Simulation summary

Calculations on Mg6PtAg2 (space group P-3m1) with GGA-PBEsol yield a volume of 18.4 A^3/atom.